TaCoW2 in F-43m / LDA (remark: not the ground state) / magnetic moment per atom: 0.30 μB/atom
FeCr₂Te₄ in Fd3̄m, #227 / PBEsol / magnetic moment per atom: 0.35 μB/atom